Computed values

Compound & Symmetry & System & Theory & Remark & Result & observed \\
\hline
ZrTiPd2 & P4/mmm & -0.5% biaxial strain in the (001) plane & HSE06 & - & calculated VBM–CBM gap 0.00 eV & - \\
Mo2CrMn3 & R-3m & - & HSE06 & - & density of states N(E) averaged over approximately E$_F$ ± 0.2 eV 0.844 states/eV per atom & - \\
Cr$_5$NiTe$_8$ & P2/m & biaxial ε$_∥$ = -1.5%, (001) plane & MACE-MPA-0 (machine-learned potential) & - & volume 23.6 Å³ per atom & - \\
C$_{10}$H$_{12}$N$_2$ & Cc & at p = 2 GPa & r2SCAN0 & - & calculated direct band gap 4.798 eV & - \\
Nb$_4$Ni$_3$Rh$_5$ & Pm & - & PBEsol & - & density of states N(E) averaged over approximately E$_F$ ± 0.4 eV 1.115 states/eV per atom & - \\
Zr$_4$CrCN$_4$ & I4mm & - & PBEsol & doubtful & net magnetization 0.29 μB per atom & - \\
rock-salt CaO & - & - & PBE0 & - & calculated VBM–CBM gap 6.04 eV & band gap = 7.0 eV \\
CdZn$_4$O$_5$ & I4/mmm & biaxial ε$_∥$ = -2%, (001) plane & HSE06 & - & calculated direct band gap 3.354 eV & - \\